Calculated properties

ZrMn4Al8 (I4/mmm) by Meep, on r2SCAN → dense L/S contrast of the mask 91.9 %, mask's best-focus shift between two pitches 9.2 nm
LaIrO5 (P-1) by Meep, on r2SCAN → dense L/S contrast of the mask 100 %, mask's best-focus shift between two pitches 15.9 nm